Computed values

Formula, System, Theory, Remark, Segregation energy from the film's middle (negative if favorable) [eV per Gd]
a free-standing (001) film of 6 cation layers cut from polar orthorhombic (Pca21) ZrO2, "polar axis c, 1×2 cell, with 2 × (OH⁻ added on the positive face and H⁺ added on the negative face), doped with 2 Gd for Zr and 1 O vacancy per 53 Å² cell, dopants in the outermost cation layer at the polarization's negative face", one-shot HSE06 on r2SCAN+rVV10 orbitals and geometries, the same calculation in r2SCAN+rVV10 missed its lab check; includes a lasting rearrangement of the host; the doped film is only metastable with the dopants in the middle; includes a rearrangement of a face with the dopants in the middle, -0.233